cobalt (Fm3̄m, cubic), [011] step on the (100) surface, vicinal model: unreconstructed (7 1̄ 1), single-height steps, terrace width = 8.6 Å | DFT (PBEsol) | E_step(unrelaxed) − E_step(relaxed) per step period: 36 meV | number of extra broken bonds per step period relative to the terraces (2.94 Å cutoff): 1 | step-edge repeat length: 2.45 Å | step height: 1.73 Å